Computed values

the gas-phase reaction Cr(acac)3 + H2O → Cr(OH)(acac)2 + Hacac, acac: acetylacetonato by PBE0-D3(BJ) (remark: not checked against measurements; the saddle lies below the separated products; the barrier from the reactants' complex may be much higher) -> one-step barrier height in enthalpy at 298 K with respect to the free reactants 90.3 kJ/mol, ΔS‡ (298 K, 1 bar), one step, relative to separated reactants -135 J/(mol K)
organosilicate glass (SiCOH) with CH2 as a quarter of its bridges (modelled as Si32C16O48H32), reaction Si-O + H2 → Si-H + H-O of one molecule with one Si-O bond, at one 1.63 Å bond picked for a low transition state, with the attacked Si bonded to 3 O and 1 C, and the leaving O to 2 Si at an angle of 127° to the bond, in the product by r²SCAN+rVV10 (remark: the glass is a bond-switching model) -> leaving-group distance d(Si–O_lg) at the attacked Si 2.93 Å, Si–H distance (attacked atom to the molecule's attacking atom) 1.47 Å, distance of the transferred hydrogen from the incoming molecule's attacking hydrogen 2.11 Å, distance of the transferred hydrogen atom from the leaving oxygen atom 0.97 Å
reaction Mo(CH$_2$CHCHCH$_2$)$_2$* + O* → Mo(CH$_2$CHCHCH$_2$)* + CH$_2$CHCH(CH$_2$)O* on the Mo(110) surface by RPBE//rev-vdW-DF2 (remark: a lower path, on which other bonds change too, may exist; the barrier may be too low, as DFT didn't follow the whole path; the barrier may be far too high, as the path may not begin at the reactant's lowest pose) -> energy barrier measured from the isolated adsorbed reactants 2.69 eV
a-InGaZnO (In:Ga:Zn = 3:1:2), O atom (bonded to 2 In and 1 Ga; 3.00 Å from the defect) at interstitial H (charge +1; as a hydroxyl; nearest metals Zn at 2.3 Å, Zn at 2.3 Å, In at 2.6 Å, In at 2.9 Å and In at 3.0 Å) by r2SCAN (remark: such values missed their lab check; a learned potential made the glass) -> ¹⁷O quadrupolar coupling constant C_Q 4.88 MHz, quadrupolar asymmetry parameter η$_Q$ 0.37
Ca/Nb co-substituted Pca2₁ HfO$_2$ (Ca on 3.12% of cation sites, Nb on 6.25% of cation sites), σ = 0, single SQS configuration, Hf$_{29}$Nb$_2$CaO$_{64}$ by PBEsol (remark: not checked against measurements) -> average ion-clamped dielectric constant ε$_∞$ 5.24
dissociation of adsorbed CH$_2$C into adsorbed CHC and H on W(110) by rev-vdW-DF2 -> carbon-hydrogen distance in the activated complex (bond being broken) 1.24 Å, transition-state imaginary-mode wavenumber with immobile slab atoms, sign dropped 177 1/cm, net Bader charge of the adsorbate at the transition state -1.32 e, E$_{ZPE}$(TS) − E$_{ZPE}$(IS) -0.06 eV
CaCu5-type SrCu$_5$ (P6/mmm, no. 191), r2SCAN-relaxed structure by r²SCAN + Boltzmann transport with a constant relaxation time (remark: this method missed its lab check on Hall coefficients for a constant mean free path; a component's sign depends on the scattering that is assumed) -> initial slope dρ_H/dB of the ordinary Hall resistivity for B ∥ a at 295 K (negative if electron-like) 0.232 ×10⁻¹⁰ m³/C, low-field ordinary Hall coeff. (295 K, B ∥ c, n-type negative) -2.94 ×10⁻¹⁰ m³/C, ordinary ⟨R$_H$⟩ (295 K, B → 0, orientation average) -0.826 ×10⁻¹⁰ m³/C
interstitial F at the coincidence interface of Si-terminated CoSi2(111) with N-terminated wurtzite AlN(000-1), solute coverage 1 atom per 1.10 nm², 9:13 coincidence cell, 13.9° rotation, AlN strained 0.7% and 0.7% by RPBE (remark: the same calculation in r2SCAN missed its lab check; an idealized interface, with no sites tried inside the AlN; a lower, rearranged form isn't counted; a lower, rearranged form on a fracture surface isn't counted; the conductor would break within itself first) -> ΔW$_{sep}$ per solute atom (Rice-Wang), solute on the CoSi$_2$ fracture surface, negative for embrittlement -1.53 eV
gaseous PtCl(CO)2, name: dicarbonylchloroplatinum by ωB97M-V//ωB97X-D3(BJ) (remark: not checked against measurements) -> first vertical ionization energy 8.74 eV, adiabatic ionisation energy 8.43 eV, vertical electron affinity (VEA) 2.23 eV, AEA 2.99 eV, anion VDE 3.87 eV
aqueous [HfCl2(OH)2(H2O)2], distorted octahedral, singlet by ωB97M-V/SMD//B3LYP-D4 with no outer waters -> IAO partial charge of Hf 1.50 e, mean IAO partial charge on the Cl ligands -0.53 e, average intrinsic atomic orbital (IAO) charge per coordinated water molecule 0.18 e, average net charge per OH⁻ ligand from IAO population analysis -0.41 e, partial charge on the most positive H atom from intrinsic atomic orbital analysis 0.442 e
vacancy-compensated Ca-doped Pca2₁ ZrO$_2$, Ca on 3.12% of cation sites and vacancies on 1.56% of O sites, (001) film, 0% epitaxial strain, one Zr$_{31}$CaO$_{63}$ SQS supercell by r²SCAN+rVV10 -> ECN of Ca 6.0, average bond length l$_{av}$ of Ca 2.301 Å, ECN of Zr 6.7, average bond length l$_{av}$ of Zr 2.143 Å, ECN of O 3.4, average bond length l$_{av}$ of O 2.144 Å
gas-phase dissociative ionization e⁻ + AlMe2(OAc) → AlMe2 + OAc⁺ (rearranged) + 2 e⁻ by r²SCAN-D4//ωB97X-D3(BJ) (remark: not checked against measurements) -> thermodynamic threshold energy at 0 K 13.63 eV
Ru(10$\bar{1}$1) carrying a 1,3-cyclohexadiene adlayer, 1.59 nm² cell, chd: 1,3-cyclohexadiene by rev-vdW-DF2 (remark: lies above a mixture of thinner and denser layers in rev-vdW-DF2) -> WF at 3.2 per nm² 3.52 eV, adsorbate Bader charge, averaged over the adlayer, at 3.2 adsorbates/nm² -0.51 e
Na interstitial in a-GeO$_2$, net charge +1, mean of per-cell minimum-energy sites by r2SCAN (remark: a learned potential made the glass) -> Bader charge of Na 0.91 e, spin moment of the whole cell (N↑ − N↓) 0 μ_B
H interstitial in amorphous Ga-Zn-O (Ga:Zn = 1:1), N = 162 atoms, sample 5 by HSE06 (remark: a learned potential made the glass; not checked against measurements; the RPA puts such levels lower in energy) -> position of the (+1/-1) defect level below the bottom of the conduction band (energetically most favourable site for each charge, hydride centres only at -1) -0.24 eV, defect level +1/-1 below E$_C$ (positive = below the CBM), with each charge state at its minimum-energy site -0.08 eV
zinc-blende SiGe, mercury substitutional on silicon (Hg$_{Si}$), atomically ordered alloy, net magnetization 3 μB/cell (q = +1), 2 μB/cell (q = 0) by HSE06 + one-dimensional multiphonon theory (remark: the spin is unsure; such values missed their lab check badly, and real capture can be far faster) -> direct multiphonon-emission cross section for valence-band hole capture at 300 K, q = 0 1.6e-14 cm², direct multiphonon-emission cross section for valence-band hole capture at 150 K, q = 0 3.1e-14 cm², direct multiphonon-emission cross section for valence-band hole capture at 450 K, q = 0 1.1e-14 cm², direct multiphonon hole capture coefficient at 300 K for the defect in charge state 0 2.7e-07 cm³/s, local Arrhenius activation energy of the cross-section for capturing a hole at charge 0, near 300 K -0.03 eV